Relaxed structures from a DFT study of W substituting for Ru at the coincidence interface of RuAl(110) with Ti-terminated TiN(111)

They can include metastable forms and reference structures, such as a clean host or a free molecule. Learned potentials proposed many of the starting structures, and made any amorphous part.

A periodic cell (Al78N63Ru77Ti84W), relaxed in r2SCAN with the first 68 atoms held:
303
Lattice="-2.9827 8.4365 0 -17.8964 -4.2182 0 0.049 0.2962 22.4024" pbc="T T T"
N -12.57 -0.913 18.349
N -15.535 -0.338 18.343
N -14.607 4.693 18.337
N -14.542 -3.151 18.364
N -17.485 -2.55 18.403
N -9.612 -1.518 18.416
N -18.515 0.248 18.357
N -7.617 0.705 18.439
N -10.617 1.309 18.4
N -13.598 1.882 18.378
N -16.556 2.457 18.387
N -19.497 3.048 18.406
N -8.658 3.514 18.415
N -11.647 4.104 18.364
N -3.623 5.074 18.389
N -6.622 5.694 18.447
N -4.571 7.875 18.431
N -4.587 0.071 18.464
N -2.596 2.283 18.455
N -5.631 2.909 18.454
N -9.627 6.313 18.472
Ti -12.896 -2.577 19.523
Ti -15.791 -1.997 19.533
Ti -11.995 2.434 19.497
Ti -0.883 2.808 19.515
Ti -14.958 3.036 19.514
Ti -12.997 5.222 19.54
Ti -4.922 6.165 19.546
Ti -7.98 -0.923 19.558
Ti -10.929 -0.317 19.562
Ti -13.887 0.222 19.587
Ti -2.849 0.608 19.623
Ti -16.855 0.752 19.596
Ti -5.904 1.201 19.615
Ti -8.972 1.828 19.593
Ti -3.946 3.429 19.582
Ti -17.883 3.623 19.553
Ti -7.011 4.033 19.61
Ti -10.038 4.619 19.611
Ti -1.94 5.539 19.564
Ti -7.95 6.827 19.589
Ti -2.895 8.449 19.572
Ru -15.34 4.634 21.64
Ru -18.453 4.808 21.649
Ru -12.335 0.42 21.672
Ru -9.36 0.365 21.673
Ru -15.378 0.53 21.69
Ru -18.414 0.641 21.697
Ru -0.652 0.641 21.748
Ru -12.19 4.625 21.726
Ru -3.452 4.836 21.716
Ru -6.486 0.363 21.788
Ru -9.165 4.659 21.817
Ru -6.302 4.822 21.774
Al -10.859 -1.746 21.929
Al -13.932 -1.593 21.899
Al -17.003 -1.483 21.92
Ru -3.638 0.549 21.852
Al -13.752 2.548 21.922
Al -10.732 2.527 21.921
Al -16.845 2.63 21.941
Al -7.798 2.546 21.99
Al -4.996 2.647 22.024
Al -2.088 2.718 21.974
Al -19.919 2.755 21.967
Al -10.791 6.669 22.092
Al -4.99 6.977 22.1
Al -7.888 6.814 22.215
Al -16.957 -3.953 1.529
Ru -15.451 -1.88 1.525
Ru -12.424 -1.935 1.519
Al -16.934 0.246 1.506
Al -13.908 0.187 1.494
Al -10.905 0.156 1.514
Ru -15.397 2.308 1.54
Al -16.918 4.435 1.484
Al -13.886 4.38 1.503
Al -2.032 4.483 1.542
Ru -9.428 -1.961 1.593
Ru -18.444 -1.841 1.585
Al -7.957 0.173 1.607
Al -2.045 0.269 1.623
Ru -12.383 2.27 1.555
Ru -9.414 2.276 1.599
Ru -6.464 2.31 1.646
Ru -18.425 2.36 1.558
Ru -3.512 2.353 1.633
Al -10.883 4.365 1.601
Al -4.966 4.451 1.62
Ru -3.508 6.599 1.637
Al -5.018 0.216 1.681
Al -7.903 4.404 1.665
Ru -9.439 6.491 1.728
Ru -6.456 6.565 1.732
Al -13.942 -1.904 3.615
Ru -18.418 0.223 3.642
Ru -15.422 0.212 3.607
Ru -12.418 0.195 3.617
Ru -18.41 4.434 3.624
Ru -15.417 4.417 3.611
Al -16.92 -1.89 3.673
Al -10.932 -1.916 3.665
Ru -9.442 0.196 3.685
Ru -0.509 0.23 3.693
Al -19.895 2.332 3.718
Al -16.918 2.321 3.656
Al -13.913 2.309 3.66
Al -10.923 2.305 3.715
Al -2.007 2.33 3.738
Ru -12.427 4.407 3.662
Ru -9.437 4.406 3.735
Ru -6.45 4.426 3.749
Ru -3.487 4.443 3.708
Ru -6.477 0.202 3.753
Ru -3.49 0.224 3.754
Al -7.954 2.308 3.771
Al -4.98 2.322 3.781
Al -10.952 6.52 3.761
Al -7.938 6.533 3.811
Al -4.963 6.549 3.806
Ru -15.412 -1.913 5.748
Ru -12.461 -1.902 5.709
Al -16.92 0.195 5.705
Al -13.927 0.218 5.685
Al -16.919 4.413 5.718
Al -13.928 4.43 5.743
Ru -18.391 -1.923 5.817
Ru -9.452 -1.883 5.809
Al -10.928 0.213 5.753
Al -1.982 0.197 5.838
Ru -18.402 2.297 5.798
Ru -15.435 2.315 5.755
Ru -12.441 2.336 5.788
Al -19.876 4.414 5.771
Al -10.956 4.433 5.809
Al -1.986 4.409 5.786
Ru -9.43 6.547 5.848
Al -7.973 0.214 5.86
Al -4.971 0.217 5.873
Ru -9.453 2.309 5.877
Ru -6.47 2.319 5.899
Ru -3.475 2.308 5.878
Al -7.961 4.422 5.851
Al -4.968 4.42 5.851
Ru -6.459 6.533 5.899
Ru -3.464 6.52 5.865
Al -11.044 -1.921 7.734
Al -13.884 -1.904 7.818
Ru -15.423 0.173 7.778
Ru -12.433 0.249 7.799
Al -13.982 2.336 7.833
Al -16.848 -1.961 7.887
Ru -18.377 0.139 7.878
Ru -0.455 0.152 7.928
Al -16.928 2.275 7.885
Al -11.003 2.383 7.913
Ru -18.369 4.393 7.878
Ru -15.445 4.413 7.852
Ru -3.45 4.388 7.941
Ru -12.474 4.5 7.947
Al -10.873 6.529 7.856
Ru -6.476 0.241 7.995
Ru -3.458 0.187 7.984
Al -19.85 2.264 7.967
Al -7.991 2.339 8.015
Al -4.958 2.313 8.017
Al -1.946 2.256 7.981
Ru -9.479 4.444 7.955
Ru -6.483 4.438 7.973
Al -4.949 6.505 7.999
Al -7.979 6.554 8.011
Ru -9.474 0.122 8.118
Al -13.954 0.229 9.701
Al -16.841 0.051 9.82
Al -11.204 0.547 9.921
Al -19.738 4.325 9.94
Al -1.92 4.287 9.948
Al -16.846 4.381 9.892
Al -14.097 4.448 9.92
W -9.566 -1.623 10.002
Al -1.852 0.095 9.994
Al -4.925 0.196 10.023
Al -11.082 4.476 9.993
Al -8.094 4.514 9.997
Al -4.953 4.451 9.961
Ru -15.163 -1.95 10.071
Ru -12.205 -1.747 10.108
Al -7.825 0.463 10.09
Ru -15.55 2.21 10.14
Ru -12.719 2.434 10.105
Ru -18.185 -2.036 10.166
Ru -18.389 2.198 10.199
Ru -9.622 2.414 10.191
Ru -3.42 6.419 10.213
Ru -6.472 6.516 10.219
Ru -9.584 6.614 10.219
Ru -3.381 2.237 10.267
Ru -6.44 2.485 10.28
Ti -12.954 -2.591 12.307
Ti -16 -1.987 12.292
Ti -13.881 0.236 12.323
Ti -11.806 2.434 12.319
Ti -1.043 2.826 12.342
Ti -14.829 3.016 12.311
Ti -17.89 3.631 12.333
Ti -12.885 5.22 12.305
Ti -2 5.736 12.35
Ti -4.983 6.308 12.321
Ti -7.949 6.831 12.333
Ti -7.912 -1.051 12.388
Ti -10.849 -0.444 12.389
Ti -3.065 0.619 12.38
Ti -16.918 0.892 12.367
Ti -5.956 1.206 12.399
Ti -8.839 1.827 12.391
Ti -3.955 3.435 12.361
Ti -6.877 4.022 12.398
Ti -9.851 4.623 12.421
Ti -3.058 8.468 12.399
N -16.259 -3.661 13.459
N -11.239 -2.086 13.479
N -14.261 -1.45 13.451
N -17.265 -0.818 13.484
N -9.239 0.133 13.521
N -12.208 0.744 13.457
N -1.37 1.171 13.511
N -15.216 1.361 13.471
N -18.215 1.982 13.526
N -13.18 3.546 13.502
N -2.339 4.009 13.507
N -16.206 4.149 13.461
N -5.281 4.602 13.526
N -8.242 5.174 13.536
N -11.233 5.747 13.51
N -6.282 -0.464 13.566
N -4.311 1.772 13.554
N -7.23 2.367 13.581
N -10.193 2.953 13.551
N -3.323 6.809 13.557
N -6.305 7.394 13.569
Ti -14.589 -3.132 14.645
Ti -17.564 -2.519 14.685
Ti -9.573 -1.552 14.715
Ti -12.571 -0.93 14.672
Ti -15.57 -0.323 14.667
Ti -18.568 0.302 14.701
Ti -10.568 1.283 14.706
Ti -13.541 1.862 14.659
Ti -2.643 2.299 14.721
Ti -16.535 2.495 14.679
Ti -19.526 3.116 14.706
Ti -11.568 4.1 14.721
Ti -14.567 4.698 14.671
Ti -3.638 5.136 14.717
Ti -6.618 5.712 14.726
Ti -9.58 6.296 14.729
Ti -4.634 7.933 14.747
Ti -4.645 0.085 14.772
Ti -7.612 0.682 14.758
Ti -5.606 2.899 14.76
Ti -8.573 3.504 14.767
N -12.907 -2.605 15.908
N -15.884 -2.004 15.922
N -10.921 -0.391 15.938
N -13.902 0.206 15.91
N -16.88 0.807 15.927
N -11.914 2.416 15.936
N -14.895 3.013 15.917
N -17.874 3.625 15.932
N -12.911 5.234 15.938
N -7.933 -0.991 15.984
N -2.971 0.624 15.993
N -5.947 1.227 16.01
N -8.928 1.824 15.983
N -0.976 2.823 15.955
N -3.963 3.432 15.983
N -6.943 4.044 16.001
N -9.927 4.642 15.982
N -1.971 5.638 15.957
N -4.958 6.25 15.986
N -7.937 6.85 16.006
N -2.965 8.452 15.959
Ti -14.215 -1.465 17.148
Ti -13.265 3.558 17.148
Ti -11.242 -2.057 17.174
Ti -17.206 -0.876 17.167
Ti -6.281 -0.451 17.243
Ti -9.281 0.164 17.218
Ti -12.261 0.758 17.185
Ti -1.291 1.14 17.228
Ti -15.223 1.346 17.19
Ti -18.198 1.922 17.198
Ti -7.271 2.357 17.241
Ti -10.272 2.963 17.195
Ti -2.313 3.941 17.207
Ti -16.232 4.161 17.159
Ti -5.303 4.565 17.237
Ti -19.194 4.759 17.192
Ti -11.267 5.78 17.226
Ti -3.27 6.755 17.213
Ti -6.263 7.379 17.248
Ti -4.268 1.754 17.272
Ti -8.295 5.194 17.259

A periodic cell (Al78N63Ru77Ti84W), relaxed in r2SCAN with the first 68 atoms held:
303
Lattice="-2.9827 8.4365 0 -17.8964 -4.2182 0 0.049 0.2962 22.4024" pbc="T T T"
N -12.57 -0.913 18.349
N -15.535 -0.338 18.343
N -14.607 4.693 18.337
N -14.542 -3.151 18.364
N -17.485 -2.55 18.403
N -9.612 -1.518 18.416
N -18.515 0.248 18.357
N -7.617 0.705 18.439
N -10.617 1.309 18.4
N -13.598 1.882 18.378
N -16.556 2.457 18.387
N -19.497 3.048 18.406
N -8.658 3.514 18.415
N -11.647 4.104 18.364
N -3.623 5.074 18.389
N -6.622 5.694 18.447
N -4.571 7.875 18.431
N -4.587 0.071 18.464
N -2.596 2.283 18.455
N -5.631 2.909 18.454
N -9.627 6.313 18.472
Ti -12.896 -2.577 19.523
Ti -15.791 -1.997 19.533
Ti -11.995 2.434 19.497
Ti -0.883 2.808 19.515
Ti -14.958 3.036 19.514
Ti -12.997 5.222 19.54
Ti -4.922 6.165 19.546
Ti -7.98 -0.923 19.558
Ti -10.929 -0.317 19.562
Ti -13.887 0.222 19.587
Ti -2.849 0.608 19.623
Ti -16.855 0.752 19.596
Ti -5.904 1.201 19.615
Ti -8.972 1.828 19.593
Ti -3.946 3.429 19.582
Ti -17.883 3.623 19.553
Ti -7.011 4.033 19.61
Ti -10.038 4.619 19.611
Ti -1.94 5.539 19.564
Ti -7.95 6.827 19.589
Ti -2.895 8.449 19.572
Ru -15.34 4.634 21.64
Ru -18.453 4.808 21.649
Ru -12.335 0.42 21.672
Ru -9.36 0.365 21.673
Ru -15.378 0.53 21.69
Ru -18.414 0.641 21.697
Ru -0.652 0.641 21.748
Ru -12.19 4.625 21.726
Ru -3.452 4.836 21.716
Ru -6.486 0.363 21.788
Ru -9.165 4.659 21.817
Ru -6.302 4.822 21.774
Al -10.859 -1.746 21.929
Al -13.932 -1.593 21.899
Al -17.003 -1.483 21.92
Ru -3.638 0.549 21.852
Al -13.752 2.548 21.922
Al -10.732 2.527 21.921
Al -16.845 2.63 21.941
Al -7.798 2.546 21.99
Al -4.996 2.647 22.024
Al -2.088 2.718 21.974
Al -19.919 2.755 21.967
Al -10.791 6.669 22.092
Al -4.99 6.977 22.1
Al -7.888 6.814 22.215
Al -16.949 -3.949 1.53
Ru -15.445 -1.879 1.534
Ru -12.426 -1.93 1.523
Al -16.936 0.245 1.503
Al -13.907 0.189 1.492
Al -10.904 0.162 1.519
Ru -15.403 2.304 1.54
Al -16.916 4.437 1.485
Al -13.915 4.383 1.464
Al -2.027 4.484 1.54
Ru -9.432 -1.955 1.597
Ru -18.441 -1.84 1.587
Al -7.953 0.177 1.617
Al -2.042 0.268 1.624
Ru -12.387 2.274 1.552
Ru -9.412 2.28 1.602
Ru -6.457 2.308 1.644
Ru -18.424 2.363 1.561
Ru -3.504 2.352 1.629
Al -10.871 4.368 1.589
Al -4.937 4.453 1.586
Ru -3.5 6.605 1.636
Al -5.019 0.215 1.687
Al -7.907 4.403 1.653
Ru -9.439 6.494 1.732
Ru -6.453 6.567 1.736
Al -13.917 -1.899 3.646
Ru -18.417 0.223 3.644
Ru -15.427 0.205 3.603
Ru -12.42 0.204 3.615
Ru -18.398 4.44 3.632
Ru -15.419 4.42 3.613
Ru -12.483 4.411 3.584
Al -16.916 -1.89 3.676
Al -10.945 -1.891 3.685
Ru -9.438 0.215 3.703
Ru -0.497 0.236 3.691
Al -19.887 2.338 3.725
Al -16.915 2.321 3.662
Al -13.928 2.298 3.657
Al -10.926 2.311 3.704
Al -2.007 2.327 3.742
Ru -9.433 4.413 3.74
Ru -6.398 4.434 3.68
Ru -3.474 4.446 3.704
Ru -6.476 0.187 3.777
Ru -3.486 0.219 3.751
Al -7.946 2.315 3.769
Al -4.965 2.31 3.779
Al -10.955 6.532 3.772
Al -7.953 6.538 3.833
Al -4.946 6.562 3.806
Al -11.151 4.438 5.593
Al -16.917 0.198 5.705
Al -13.932 0.203 5.673
Al -10.935 0.239 5.745
Al -16.895 4.42 5.739
Al -13.937 4.436 5.743
Al -7.762 4.435 5.685
Ru -18.382 -1.918 5.817
Ru -15.408 -1.918 5.758
Ru -12.424 -1.896 5.768
Ru -9.455 -1.862 5.84
Al -1.97 0.207 5.831
Ru -18.393 2.3 5.807
Ru -15.427 2.313 5.76
Ru -12.452 2.32 5.775
Al -19.869 4.413 5.776
Al -4.955 4.423 5.848
Al -1.989 4.41 5.796
Al -7.963 0.231 5.853
Al -4.965 0.203 5.874
Ru -6.457 2.309 5.89
Ru -3.473 2.309 5.88
Ru -3.459 6.524 5.868
Ru -6.449 6.554 5.9
Ru -9.457 2.545 6.029
Ru -9.457 6.367 6.056
W -9.541 4.462 7.678
Al -13.893 -1.939 7.836
Ru -15.424 0.17 7.776
Ru -12.471 0.203 7.793
Al -13.981 2.329 7.846
Al -16.851 -1.964 7.893
Al -10.931 -1.869 7.912
Ru -18.369 0.152 7.878
Ru -0.45 0.154 7.928
Ru -9.492 0.315 7.917
Al -16.904 2.293 7.892
Ru -18.364 4.382 7.884
Ru -15.384 4.43 7.876
Ru -12.331 4.473 7.914
Ru -6.446 0.215 7.992
Ru -3.426 0.223 7.989
Al -19.852 2.261 7.973
Al -11.129 2.261 7.956
Al -4.964 2.32 8.023
Al -1.932 2.281 7.977
Ru -6.561 4.448 7.974
Ru -3.472 4.391 7.958
Al -4.946 6.506 8.007
Al -8.079 -1.722 8.064
Al -7.876 2.278 8.057
Al -7.866 6.64 8.075
Al -13.959 0.214 9.713
Al -16.838 0.062 9.822
Al -11.046 0.369 9.848
Al -19.744 4.32 9.944
Al -1.911 4.296 9.948
Al -16.823 4.389 9.892
Al -14.007 4.502 9.92
Al -1.836 0.097 10.004
Al -4.901 0.214 10.035
Al -7.984 0.357 9.994
Al -5.004 4.419 9.967
Al -8.088 4.504 10.013
Ru -15.208 -1.957 10.07
Ru -12.356 -1.77 10.13
Ru -15.525 2.218 10.144
Ru -12.676 2.378 10.1
Ru -9.638 2.456 10.137
Al -11.129 4.537 10.079
Ru -18.194 -2.032 10.171
Ru -9.492 -1.733 10.244
Ru -18.376 2.206 10.2
Ru -3.421 6.401 10.222
Ru -6.447 6.52 10.241
Ru -9.491 6.619 10.223
Ru -3.374 2.251 10.269
Ru -6.485 2.406 10.28
Ti -12.96 -2.582 12.303
Ti -16.008 -1.989 12.296
Ti -13.891 0.231 12.331
Ti -11.8 2.436 12.308
Ti -1.045 2.825 12.344
Ti -14.832 3.024 12.308
Ti -17.896 3.629 12.333
Ti -12.875 5.221 12.342
Ti -4.978 6.303 12.331
Ti -7.95 6.832 12.337
Ti -7.929 -1.073 12.352
Ti -10.88 -0.463 12.375
Ti -3.063 0.614 12.384
Ti -16.919 0.893 12.37
Ti -5.956 1.198 12.402
Ti -8.844 1.833 12.356
Ti -3.953 3.432 12.363
Ti -6.878 4.023 12.409
Ti -9.839 4.619 12.439
Ti -2.002 5.736 12.351
Ti -3.058 8.466 12.404
N -12.213 0.741 13.449
N -16.261 -3.662 13.463
N -11.244 -2.087 13.485
N -14.271 -1.45 13.456
N -17.268 -0.818 13.487
N -9.241 0.136 13.498
N -1.37 1.17 13.515
N -15.218 1.363 13.471
N -18.216 1.982 13.528
N -10.19 2.947 13.547
N -13.181 3.537 13.501
N -2.34 4.008 13.51
N -16.211 4.147 13.462
N -5.28 4.597 13.532
N -8.235 5.174 13.545
N -11.221 5.743 13.521
N -6.286 -0.47 13.565
N -4.31 1.769 13.553
N -7.236 2.36 13.575
N -3.322 6.808 13.562
N -6.302 7.393 13.577
Ti -14.591 -3.135 14.646
Ti -17.565 -2.519 14.689
Ti -9.572 -1.548 14.704
Ti -12.576 -0.933 14.68
Ti -15.575 -0.321 14.671
Ti -18.569 0.302 14.703
Ti -7.617 0.675 14.74
Ti -10.568 1.275 14.692
Ti -13.542 1.863 14.658
Ti -2.645 2.297 14.723
Ti -16.536 2.491 14.679
Ti -19.527 3.115 14.709
Ti -11.566 4.092 14.731
Ti -14.571 4.7 14.678
Ti -3.64 5.133 14.72
Ti -6.616 5.709 14.731
Ti -9.577 6.297 14.737
Ti -4.642 0.085 14.773
Ti -5.607 2.894 14.761
Ti -8.571 3.495 14.765
Ti -4.633 7.932 14.751
N -12.908 -2.606 15.911
N -15.885 -2.003 15.924
N -10.922 -0.391 15.936
N -13.904 0.207 15.911
N -16.882 0.807 15.929
N -11.912 2.412 15.935
N -14.896 3.012 15.917
N -17.875 3.625 15.933
N -12.91 5.234 15.939
N -7.934 -0.99 15.981
N -2.972 0.624 15.995
N -5.95 1.224 16.008
N -8.929 1.819 15.978
N -0.978 2.823 15.956
N -3.964 3.43 15.984
N -6.943 4.041 16.001
N -9.925 4.641 15.983
N -1.971 5.637 15.959
N -4.957 6.249 15.99
N -7.935 6.849 16.008
N -2.965 8.452 15.962
Ti -14.214 -1.466 17.146
Ti -11.241 -2.057 17.173
Ti -17.206 -0.875 17.169
Ti -6.282 -0.45 17.242
Ti -9.281 0.164 17.215
Ti -12.261 0.759 17.184
Ti -1.291 1.14 17.229
Ti -15.222 1.345 17.191
Ti -18.197 1.922 17.199
Ti -7.271 2.356 17.241
Ti -10.272 2.962 17.192
Ti -13.266 3.557 17.151
Ti -2.313 3.941 17.209
Ti -16.231 4.162 17.156
Ti -5.303 4.564 17.239
Ti -19.194 4.759 17.194
Ti -11.269 5.78 17.226
Ti -3.269 6.755 17.215
Ti -6.265 7.378 17.248
Ti -4.268 1.754 17.272
Ti -8.296 5.193 17.26

A periodic cell (Al78N63Ru77Ti84W), relaxed in r2SCAN with the first 68 atoms held:
303
Lattice="-2.9827 8.4365 0 -17.8964 -4.2182 0 0.049 0.2962 22.4024" pbc="T T T"
N -12.57 -0.913 18.349
N -15.535 -0.338 18.343
N -14.607 4.693 18.337
N -14.542 -3.151 18.364
N -17.485 -2.55 18.403
N -9.612 -1.518 18.416
N -18.515 0.248 18.357
N -7.617 0.705 18.439
N -10.617 1.309 18.4
N -13.598 1.882 18.378
N -16.556 2.457 18.387
N -19.497 3.048 18.406
N -8.658 3.514 18.415
N -11.647 4.104 18.364
N -3.623 5.074 18.389
N -6.622 5.694 18.447
N -4.571 7.875 18.431
N -4.587 0.071 18.464
N -2.596 2.283 18.455
N -5.631 2.909 18.454
N -9.627 6.313 18.472
Ti -12.896 -2.577 19.523
Ti -15.791 -1.997 19.533
Ti -11.995 2.434 19.497
Ti -0.883 2.808 19.515
Ti -14.958 3.036 19.514
Ti -12.997 5.222 19.54
Ti -4.922 6.165 19.546
Ti -7.98 -0.923 19.558
Ti -10.929 -0.317 19.562
Ti -13.887 0.222 19.587
Ti -2.849 0.608 19.623
Ti -16.855 0.752 19.596
Ti -5.904 1.201 19.615
Ti -8.972 1.828 19.593
Ti -3.946 3.429 19.582
Ti -17.883 3.623 19.553
Ti -7.011 4.033 19.61
Ti -10.038 4.619 19.611
Ti -1.94 5.539 19.564
Ti -7.95 6.827 19.589
Ti -2.895 8.449 19.572
Ru -15.34 4.634 21.64
Ru -18.453 4.808 21.649
Ru -12.335 0.42 21.672
Ru -9.36 0.365 21.673
Ru -15.378 0.53 21.69
Ru -18.414 0.641 21.697
Ru -0.652 0.641 21.748
Ru -12.19 4.625 21.726
Ru -3.452 4.836 21.716
Ru -6.486 0.363 21.788
Ru -9.165 4.659 21.817
Ru -6.302 4.822 21.774
Al -10.859 -1.746 21.929
Al -13.932 -1.593 21.899
Al -17.003 -1.483 21.92
Ru -3.638 0.549 21.852
Al -13.752 2.548 21.922
Al -10.732 2.527 21.921
Al -16.845 2.63 21.941
Al -7.798 2.546 21.99
Al -4.996 2.647 22.024
Al -2.088 2.718 21.974
Al -19.919 2.755 21.967
Al -10.791 6.669 22.092
Al -4.99 6.977 22.1
Al -7.888 6.814 22.215
Al -16.952 -3.949 1.53
Ru -15.447 -1.876 1.535
Ru -12.43 -1.937 1.524
Al -13.91 0.19 1.489
Al -10.932 0.159 1.475
Al -16.932 0.25 1.503
Ru -15.398 2.311 1.541
Al -16.92 4.436 1.484
Al -13.889 4.383 1.504
Al -2.032 4.486 1.543
Ru -9.434 -1.959 1.598
Ru -18.438 -1.833 1.585
Al -7.949 0.18 1.596
Al -2.022 0.272 1.589
Ru -12.388 2.278 1.553
Ru -9.42 2.287 1.597
Ru -6.464 2.315 1.646
Ru -18.425 2.365 1.559
Ru -3.507 2.358 1.628
Al -10.882 4.374 1.608
Al -4.971 4.451 1.632
Ru -3.504 6.6 1.634
Al -5.026 0.22 1.667
Al -7.906 4.409 1.679
Ru -9.442 6.498 1.733
Ru -6.458 6.561 1.736
Al -13.924 -1.899 3.646
Ru -18.411 0.233 3.64
Ru -15.42 0.215 3.605
Ru -12.427 0.202 3.608
Ru -9.497 0.2 3.605
Ru -18.403 4.443 3.632
Ru -15.421 4.419 3.615
Al -16.917 -1.884 3.68
Al -10.951 -1.918 3.679
Ru -3.44 0.227 3.679
Ru -0.5 0.236 3.687
Al -19.894 2.337 3.722
Al -16.916 2.327 3.657
Al -13.914 2.317 3.659
Al -10.935 2.331 3.709
Al -1.997 2.345 3.739
Ru -12.432 4.42 3.665
Ru -3.483 4.444 3.708
Ru -6.473 0.213 3.754
Al -7.96 2.321 3.76
Al -4.973 2.326 3.779
Ru -9.441 4.439 3.761
Ru -6.46 4.414 3.781
Al -10.956 6.537 3.776
Al -7.957 6.539 3.837
Al -4.952 6.537 3.806
Al -8.162 0.233 5.637
Al -16.918 0.201 5.703
Al -13.922 0.217 5.679
Al -10.943 0.236 5.728
Al -4.78 0.217 5.682
Al -16.905 4.43 5.734
Al -13.94 4.435 5.747
Ru -18.39 -1.913 5.819
Ru -15.408 -1.906 5.761
Ru -12.426 -1.888 5.765
Ru -9.471 -1.888 5.833
Al -1.973 0.206 5.829
Ru -18.391 2.312 5.8
Ru -15.433 2.318 5.757
Ru -12.446 2.344 5.78
Al -19.879 4.421 5.776
Al -1.982 4.425 5.785
Al -10.965 4.465 5.817
Ru -3.469 2.331 5.879
Ru -9.458 2.371 5.851
Al -7.967 4.449 5.88
Al -4.962 4.415 5.863
Ru -6.453 6.522 5.898
Ru -3.463 6.529 5.867
Ru -6.47 2.141 6.075
Ru -9.467 6.754 6.064
W -6.476 0.241 7.706
Al -13.88 -1.899 7.837
Ru -15.422 0.183 7.773
Ru -12.424 0.258 7.786
Al -13.992 2.332 7.848
Al -16.86 -1.951 7.89
Al -10.948 -1.857 7.912
Ru -18.371 0.159 7.873
Ru -0.478 0.165 7.931
Ru -9.378 0.282 7.918
Al -16.916 2.303 7.892
Al -10.996 2.388 7.913
Ru -18.373 4.406 7.881
Ru -15.425 4.44 7.869
Ru -12.498 4.443 7.923
Ru -3.551 0.203 7.974
Al -19.84 2.295 7.967
Al -1.949 2.273 7.979
Ru -6.459 4.409 7.983
Ru -3.428 4.435 7.96
Ru -9.518 4.522 7.963
Al -4.954 6.518 8.006
Al -4.849 2.412 8.091
Al -8.095 2.474 8.076
Al -11.094 6.502 8.051
Al -7.865 6.466 8.066
Al -13.943 0.232 9.7
Al -16.843 0.075 9.816
Al -11.02 0.375 9.812
Al -19.748 4.343 9.941
Al -16.838 4.406 9.893
Al -14.046 4.496 9.935
Al -1.864 0.108 9.991
Al -7.997 0.381 10.03
Al -1.9 4.31 9.955
Al -4.969 4.437 9.991
Al -11.116 4.521 10.009
Al -8.101 4.523 10.012
Ru -15.212 -1.933 10.064
Ru -12.362 -1.747 10.131
Al -4.888 0.217 10.068
Ru -15.533 2.226 10.143
Ru -12.669 2.378 10.099
Ru -18.202 -2.02 10.167
Ru -18.379 2.226 10.201
Ru -9.655 2.438 10.198
Ru -3.418 6.43 10.223
Ru -6.448 6.519 10.233
Ru -9.496 6.689 10.191
Ru -9.492 -1.753 10.253
Ru -3.363 2.258 10.276
Ru -6.493 2.424 10.264
Ti -12.952 -2.583 12.302
Ti -16.008 -1.99 12.293
Ti -13.892 0.227 12.326
Ti -11.803 2.436 12.307
Ti -1.047 2.823 12.348
Ti -14.828 3.02 12.309
Ti -17.893 3.627 12.333
Ti -12.869 5.225 12.331
Ti -4.978 6.299 12.333
Ti -7.95 6.83 12.336
Ti -7.933 -1.065 12.361
Ti -10.881 -0.455 12.357
Ti -3.062 0.611 12.392
Ti -16.919 0.889 12.368
Ti -5.964 1.187 12.397
Ti -8.841 1.829 12.391
Ti -3.952 3.431 12.378
Ti -6.88 4.016 12.398
Ti -9.847 4.616 12.432
Ti -2.001 5.736 12.357
Ti -3.059 8.465 12.402
N -12.214 0.741 13.444
N -11.24 -2.085 13.479
N -14.27 -1.452 13.452
N -17.268 -0.821 13.486
N -9.244 0.133 13.504
N -1.369 1.167 13.517
N -15.218 1.36 13.47
N -18.215 1.981 13.527
N -13.182 3.538 13.502
N -2.339 4.007 13.514
N -16.208 4.146 13.462
N -5.283 4.595 13.534
N -19.243 4.772 13.461
N -8.239 5.17 13.54
N -11.222 5.744 13.52
N -6.285 -0.473 13.57
N -4.315 1.766 13.554
N -7.231 2.361 13.579
N -10.192 2.95 13.554
N -3.323 6.806 13.563
N -6.305 7.39 13.575
Ti -14.588 -3.135 14.644
Ti -17.565 -2.522 14.689
Ti -9.576 -1.547 14.703
Ti -12.575 -0.932 14.675
Ti -15.575 -0.322 14.669
Ti -18.57 0.3 14.704
Ti -7.614 0.673 14.749
Ti -10.572 1.275 14.694
Ti -13.543 1.861 14.658
Ti -2.643 2.296 14.725
Ti -16.535 2.49 14.678
Ti -19.526 3.114 14.709
Ti -11.567 4.092 14.729
Ti -14.569 4.699 14.676
Ti -3.64 5.132 14.722
Ti -6.618 5.707 14.727
Ti -9.579 6.295 14.734
Ti -4.642 0.084 14.775
Ti -5.609 2.892 14.761
Ti -8.572 3.498 14.769
Ti -4.632 7.93 14.752
N -12.907 -2.606 15.909
N -15.884 -2.005 15.923
N -10.922 -0.392 15.936
N -13.904 0.206 15.911
N -16.881 0.806 15.928
N -11.913 2.412 15.936
N -14.896 3.012 15.916
N -17.874 3.625 15.933
N -12.911 5.234 15.939
N -7.935 -0.991 15.982
N -2.972 0.622 15.995
N -5.949 1.224 16.009
N -8.929 1.819 15.981
N -0.977 2.822 15.957
N -3.964 3.429 15.985
N -6.943 4.041 16.002
N -9.926 4.641 15.983
N -1.971 5.637 15.96
N -4.958 6.248 15.99
N -7.936 6.847 16.007
N -2.964 8.451 15.962
Ti -14.214 -1.466 17.145
Ti -11.242 -2.058 17.172
Ti -17.206 -0.876 17.168
Ti -6.282 -0.451 17.242
Ti -9.281 0.164 17.215
Ti -12.261 0.759 17.184
Ti -1.291 1.14 17.229
Ti -15.222 1.345 17.19
Ti -18.197 1.922 17.199
Ti -7.271 2.355 17.243
Ti -10.273 2.962 17.193
Ti -13.266 3.556 17.15
Ti -2.313 3.941 17.21
Ti -16.231 4.162 17.156
Ti -5.304 4.565 17.239
Ti -19.194 4.759 17.194
Ti -11.269 5.78 17.225
Ti -3.27 6.755 17.215
Ti -6.265 7.377 17.249
Ti -4.268 1.754 17.273
Ti -8.296 5.193 17.26
